At the DFT (PBEsol) level, Co<sub>4</sub>GaGe<sub>3</sub> (space group R3) ((11-20)-plane biaxial strain: -1%) shows a net moment of 0.12 μB per atom.
At the PET-MAD-S 1.6+D3(BJ) (machine-learned potential) level, Mo4S5Se3 (space group Pm) (+0.8% biaxial strain in the (001) plane) shows an energy relative to the unstrained cell of 1.806 meV/atom and a mean in-plane stress, positive in tension of 1.871 GPa.